Computed values

hessite (Ag2Te), (010)-oriented surface, slab thickness = 4.4 Å by PET-MAD-S 1.6 (machine-learned potential) -> surface energy 0.28 J/m2
HfZrO4 [Pc], (010) surface, 5.2 Å film by revTPSS -> electron affinity 3.08 eV
TaN, (11-20) film, about 7 Å thick, with W for the outermost Ta by PBE -> density of states within about 0.2 eV of the Fermi level 0.523 states/eV per atom
Au1 Cu1, slab cut parallel to the (110) plane, thickness ≈ 10 Å, Ti substituted for the outermost Au by PBE (remark: doubtful) -> density of states within about 0.2 eV of the Fermi level 0.986 states/eV per atom
Be3 S1 Te2 [Cc], lithium-on-beryllium substitution (Li_Be) (site 3 of 3), on 1 of 18 sublattice sites by PBEsol -> substitution energy 0.32 eV
Fe3 Pt1, slab cut parallel to the (111) plane, with a thickness of about 11 Å by PBE -> computed band gap 0.00 eV
S1 Se1 W1 [P-3m1], nanosheet, 4-layer-thick film by PBE+D3(BJ) -> cleavage energy 0.57 J/m2
Ba2 O6 Ti1 Zr1 [P4mm], neutral oxygen vacancy defect (Vac_O) (next to 2 Zr), relative to the pure elements, supercell of 40 atoms by PBE (remark: doubtful: it includes the strain energy of another functional's geometry) -> defect formation energy 6.43 eV
rutile TiO2 [P42/mnm], (001)-oriented surface, slab thickness = 5.9 Å by PET-OMAD-S (machine-learned potential) -> surface energy 1.10 J/m2; vs measured: TiO2 (rutile, P42/mnm): mean surface energy 2.2 J/m² (surface enthalpy)
InGaPAs [Cm], (010) surface, 6.2 Å film by HSE06@PBE -> electron affinity 4.11 eV
ordered Cd0.5Hg0.5Te [Pmc21], (110)-oriented surface, slab thickness = 8.0 Å by HSE06 -> computed band gap 1.69 eV
Zr2CS MAX phase [P63/mmc], selenium-on-sulfur substitution (Se_S), on 1 of 8 sublattice sites by MS2 (remark: doubtful: it includes the strain energy of another functional's geometry) -> substitution energy 0.73 eV